With DFT (r2SCAN), we obtain for Ba3O9Y4 in R32 a net moment of 0.00 μB per atom. With DFT (r2SCAN), we obtain for Cd2NSb3Sn2 in C2 a net moment of 0.00 μB per atom. With DFT (r2SCAN), we obtain for Nb5Sn in Cmmm a net moment of 0.00 μB per atom. With DFT (r2SCAN), we obtain for Y3InO6 in R-3 a net moment of 0.00 μB per atom.